Within WC, orthorhombic SrPbBiTaO6 in Amm2 (Amm2 atomic arrangement with 0% mixed pairs) (remark: doubtful: it includes the strain energy of another functional's geometry) is found to have an energy relative to the Amm2 order with 100% unlike pairs of -4.636 meV/atom.